With DFT-LDA, we obtain for an orthorhombic Ta3MoSi2(110) slab (Fmm2) (t_film = 6.5 Å) a density of states within about 0.2 eV of the Fermi energy of 0.655 states/eV per atom.
With DFT (r2SCAN), we obtain for a tetragonal HfCu2Si2(100) slab (I4/mmm) (t_film = 5.5 Å) (remark: doubtful) a density of states within about 0.2 eV of the Fermi energy of 0.246 states/eV per atom.
With MVS, we obtain for a trigonal Ni2H(10-11) slab (P-3m1) (t_film = 9.6 Å) a density of states within about 0.2 eV of the Fermi energy of 1.348 states/eV per atom, a spin polarisation in the vicinity of the Fermi level of -77.50 % and a largest atomic spin magnetic moment of 0.770 Bohr magnetons.
Calculations on a cubic ZrNiBi(110) slab (F-43m) (t_film = 8.8 Å) with hybrid DFT (HSE06) yield a density of states within about 0.2 eV of the Fermi energy of 0.364 states/eV per atom.
With DFT (r2SCAN), we obtain for In3Se4 (C2/m) a density of states within about 0.2 eV of the Fermi energy of 0.175 states/eV per atom.
Calculations on the (110) surface of Ti3FeIr2 (P4/mmm) (6.2 Å film) with DFT (PBEsol) yield a density of states within about 0.2 eV of the Fermi energy of 0.778 states/eV per atom, a spin polarisation in the vicinity of the Fermi level of -7.29 % and a largest atomic spin magnetic moment of 1.514 Bohr magnetons.
With MS1, we obtain for a cubic ZrCu2Zn(110) slab (Fm-3m) (t_film = 8.7 Å) a density of states within about 0.2 eV of the Fermi energy of 0.414 states/eV per atom.
With DFT-LDA, we obtain for a monoclinic Au4Ag3Sn2(110) slab (C2/m) (t_film = 7.7 Å) a density of states within about 0.2 eV of the Fermi energy of 0.347 states/eV per atom.
Calculations on Au2SnSb2 (R-3m) with r²SCAN+D3(BJ) yield a density of states within about 0.2 eV of the Fermi energy of 0.440 states/eV per atom.
Calculations on the (10-10) surface of ScZrIn (P63/mmc) (8.6 Å film) with DFT (PBEsol) (remark: doubtful: the cells may differ in a second way, such as a distortion that only some of them made, so their differences needn't come from the stated change) yield a density of states within about 0.2 eV of the Fermi energy of 1.171 states/eV per atom.
With WC, we obtain for a cubic NbMo(110) slab (Pm-3m) (t_film = 13.6 Å) a density of states within about 0.2 eV of the Fermi energy of 0.824 states/eV per atom.
Calculations on the (100) surface of BaRh2GaAs (I4mm) (6.3 Å film) with hybrid DFT (HSE06) yield a density of states within about 0.2 eV of the Fermi energy of 0.580 states/eV per atom.
Calculations on tetragonal ZrNi5Al4 (P4/mmm) with HISS yield a density of states within about 0.2 eV of the Fermi energy of 0.426 states/eV per atom.
With r²SCAN+rVV10, we obtain for the (001) surface of Ta3Ga2N (P4132) (3.5 Å film) a density of states within about 0.2 eV of the Fermi energy of 0.617 states/eV per atom.
With hybrid DFT (HSE06), we obtain for a thin (110)-oriented layer of Hf3RhCu2 (~9 Å thick ({110} of the parent cubic lattice), outermost Cu replaced by Ni) a density of states within about 0.2 eV of the Fermi energy of 0.503 states/eV per atom.
With HSEsol, we obtain for rhombohedral Mg2Au4AgAl (R-3m) a density of states within about 0.2 eV of the Fermi energy of 0.221 states/eV per atom.
Calculations on an orthorhombic Hf3GaN(110) slab (Cmcm) (t_film = 6.4 Å) with HISS yield a density of states within about 0.2 eV of the Fermi energy of 0.439 states/eV per atom.
With DFT (PBEsol), we obtain for a cubic CaAg2In(110) slab (Fm-3m) (t_film = 4.9 Å) a density of states within about 0.2 eV of the Fermi energy of 0.544 states/eV per atom.
Calculations on a rhombohedral Sc4PtCu2Al(11-20) slab (R-3m) (t_film = 6.9 Å) with hybrid DFT (HSE06) yield a density of states within about 0.2 eV of the Fermi energy of 0.623 states/eV per atom.
Calculations on an orthorhombic BaNiSi(001) slab (Cmce) (t_film = 15.0 Å) with BEEF-vdW yield a density of states within about 0.2 eV of the Fermi energy of 0.818 states/eV per atom.
Calculations on a tetragonal Y2Sb(100) slab (I4/mmm) (t_film = 8.7 Å) with hybrid DFT (HSE06) yield a density of states within about 0.2 eV of the Fermi energy of 0.960 states/eV per atom.
With MVS, we obtain for trigonal Fe2Co3Ge (P-3m1) a density of states within about 0.2 eV of the Fermi energy of 0.250 states/eV per atom, a spin polarisation in the vicinity of the Fermi level of 11.80 % and a largest atomic spin magnetic moment of 3.087 Bohr magnetons.
Calculations on a hexagonal CaLaNi4Ge2(11-20) slab (P-6m2) (t_film = 4.1 Å) with DFT (r2SCAN) yield a density of states within about 0.2 eV of the Fermi energy of 0.836 states/eV per atom.
With BLYP, we obtain for a tetragonal Ti4Co(100) slab (I4/m) (t_film = 3.5 Å) a density of states within about 0.2 eV of the Fermi energy of 1.316 states/eV per atom.